DFT results

With PBE, we obtain for a (010)-oriented surface of ZrPtSi (Pnma) (5.9 Å film) a surface energy of 2.22 J/m².
With PET-MAD-S 1.6 (machine-learned potential), we obtain for a (100)-oriented surface of InGaAsSb (Pmm2) (6.6 Å film) a surface energy of 0.55 J/m².
Calculations on the (0001) surface of Re (P63/mmc) (11.2 Å film) with PBEsol yield a surface energy of 3.34 J/m².
Calculations on a (010)-oriented surface of Na2MnCl4 (Pbam) (17.6 Å film) with BLYP (remark: doubtful: it includes the strain energy of another functional's geometry) yield a surface energy of 0.23 J/m².
Calculations on a (100)-oriented surface of Co2Pd (Immm) (6.5 Å film) with PW91 (remark: doubtful: it includes the strain energy of another functional's geometry) yield a surface energy of 1.90 J/m².
With PET-OMat-S+D3(BJ) (machine-learned potential), we obtain for a (11-20)-oriented surface of In4As3Sb (P3m1) (11.1 Å film) a surface energy of 0.54 J/m².
With PBE, we obtain for a (001)-oriented surface of Ta2NbGe3Si3 (C2) (13.3 Å film) (remark: doubtful: it includes the strain energy of another functional's geometry) a surface energy of 1.98 J/m².
Calculations on a (11-20)-oriented surface of ZnSiP2 (P3m1) (3.8 Å film) with PET-OMat-S (machine-learned potential) yield a surface energy of 0.43 J/m².
Calculations on the (100) surface of Si3CGe2 (I-4m2) (3.6 Å film) with PBE yield a surface energy of 0.75 J/m².
Calculations on a (110)-oriented surface of HfNiSi (F-43m) (4.0 Å film) with PBEsol yield a surface energy of 2.41 J/m².
With PET-MAD-S 1.6 (machine-learned potential), we obtain for a (11-20)-oriented surface of In3PAs2 (P3m1) (8.6 Å film) a surface energy of 0.60 J/m².
Calculations on the (010) surface of AgTlSe (Pnma) (11.5 Å film) with PET-MAD-S 1.6 (machine-learned potential) yield a surface energy of 0.31 J/m².
Calculations on the (100) surface of Zr2Si3Ge (C2) (9.0 Å film) with LDA (remark: doubtful: it includes the strain energy of another functional's geometry) yield a surface energy of 1.78 J/m².
With SevenNet-l3i5 (machine-learned potential), we obtain for the (100) surface of Al3As2Sb (I-4m2) (8.3 Å film) a surface energy of 0.56 J/m².
Calculations on a (100)-oriented surface of Na2PdAs2 (Cmcm) (6.0 Å film) with PBEsol (remark: doubtful: it includes the strain energy of another functional's geometry) yield a surface energy of 0.23 J/m².
Calculations on a (010)-oriented surface of orthorhombic NiGe (Pnma) (6.9 Å film) with LDA yield a surface energy of 1.87 J/m².
Calculations on a (010)-oriented surface of SnGe4STe4 (Cm) (6.3 Å film) with WC (remark: doubtful: it includes the strain energy of another functional's geometry) yield a surface energy of 0.42 J/m².
Calculations on the (100) surface of Si2CGe (Pmn21) (5.0 Å film) with MACE-MPA-0 (machine-learned potential) yield a surface energy of 0.99 J/m².
With PBE, we obtain for a (110)-oriented surface of TaMoCo2 (Pmmm) (4.3 Å film) (remark: doubtful: it includes the strain energy of another functional's geometry) a surface energy of 2.53 J/m².
Calculations on the (100) surface of PtPdGeSi (Pmn21) (7.2 Å film) with PBE yield a surface energy of 1.21 J/m².
Calculations on a (001)-oriented surface of FeB-type TiSi (Pnma) (7.5 Å film) with PBE yield a surface energy of 2.43 J/m².
Calculations on a (110)-oriented surface of TiWGe2Si2 (F222) (4.1 Å film) with PBEsol yield a surface energy of 1.97 J/m².
Calculations on a (111)-oriented surface of CaF2-type NiSi2 (15.7 Å film) with PBEsol (remark: doubtful: it includes the strain energy of another functional's geometry) yield a surface energy of 1.23 J/m².
Calculations on the (100) surface of Ga5P2As3 (Imm2) (3.9 Å film) with r2SCAN yield a surface energy of 0.62 J/m².
With PBEsol, we obtain for a (100)-oriented surface of CGeSi4 (Imm2) (5.4 Å film) a surface energy of 1.24 J/m².
Calculations on the (010) surface of Ni2GeSi (P21/m) (3.4 Å film) with PBE yield a surface energy of 1.36 J/m².
With SevenNet-l3i5 (machine-learned potential), we obtain for the (11-20) surface of Ti3NbAl2C2 (P3m1) (7.7 Å film) a surface energy of 2.20 J/m².
Calculations on a (010)-oriented surface of ferroelectric NaNO2 (5.4 Å film) with PBE (remark: doubtful: it includes the strain energy of another functional's geometry) yield a surface energy of 0.31 J/m².
Calculations on a (001)-oriented surface of MnFe2Ni3 (P2/m) (6.1 Å film) with MEAM (force field) yield a surface energy of 1.90 J/m².
Calculations on a (11-20)-oriented surface of MgGeN2 (P3m1) (8.0 Å film) with PBEsol yield a surface energy of 1.23 J/m².
With PET-MAD-S 1.6 (machine-learned potential), we obtain for the (110) surface of B11 ZrAg (P4/nmm) (4.9 Å film) a surface energy of 1.54 J/m².
With WC, we obtain for a (10-10)-oriented surface of 1T-PdTe2 (7.1 Å film) (remark: doubtful: it includes the strain energy of another functional's geometry) a surface energy of 0.53 J/m².